Calculations on MgSc$_{2}$ (space group P$\bar{3}$m1) with r²SCAN yield a ratio of absorption cross-section to particle volume for a small sphere suspended in water at wavelengths of 400 to 700 nm of 18 μm²/μm³ and a ratio of absorption cross-section to particle volume for a small sphere suspended in water at wavelengths of 700 to 1350 nm of 5.6 μm²/μm³.

With r2SCAN+rVV10, we obtain for Cs2LuP2S7 (space group C2) a S 3p orbital occupancy per atom of 4.7 and a band center ε_3p − E$_{VBM}$ of occupied S states of -2.16 eV.

With r²SCAN, we obtain for Zn$_{3}$Zr$_{3}$O (space group Fd$\bar{3}$m) a C$_{11}$ of 238 GPa, a C$_{12}$ of 82.2 GPa and a C$_{44}$ of 80.4 GPa.

Calculations on Ba$_{7}$GaB$_{6}$O$_{18}$ (space group R$\bar{3}$) with r²SCAN yield a ρλ along the worst axis of 243 ×10⁻¹⁶ Ω m² and a current spin polarization of -100 %.